Computed values

- orthorhombic IrCo3Ni (space group Imm2, orthorhombic), (010) plane strained biaxially by +1%: DFT-HSE06 net magnetic moment 0.00 μB per atom
- NaCa3Ta4N8 (space group R-3m), +1.5% uniaxial strain along [11-20]: DFT-r2SCAN lattice constant c 16.70 Å, density 8.402 g/cm³, mean distance to the nearest neighbour 2.223 Å, shortest distance from Na to its first shell of neighbours 2.449 Å, longest distance from Na to its first shell of neighbours 2.463 Å, mean transverse strain -0.293 %